Rb3BrI2 (No. 164)
functional: N12
E_f: -1.52 eV/atom

Hg2Cu3S3Te2 (No. 160)
functional: HSE06 hybrid DFT
computed energy gap: 0.00 eV

AgZn2InO4 (No. 121), ε = -3% along [110], all other strain components zero
functional: r2SCAN meta-GGA
mean nearest-neighbour (NN) spacing: 2.010 Å
shortest bond length from In to its first coordination sphere: 2.051 Å
d_max from In to its first coordination shell: 2.057 Å

Ca2CdIBr5 (No. 8), uniaxial strain ε = +2.4% along [010]
functional: PET-OMAD-S+D3(BJ) (machine-learned potential)
cell volume per atom: 30.0 Å³ per atom

Ga3AsSb2 (No. 156)
functional: r²SCAN+D3(BJ)
cell volume per atom: 26.4 Å³ per atom

Mg2Zn2Se3Te (No. 160)
functional: M06-SX
computed E_g^dir: 1.909 eV

MgHgCdS3 (Imm2)
functional: r2SCAN meta-GGA
low-frequency dielectric constant: 11.3

MgZn5Te6 (Pmm2)
functional: DFT (PBEsol)
remark: without LO-TO splitting
highest phonon wavenumber at q = 0 (without LO–TO splitting): 268 cm^-1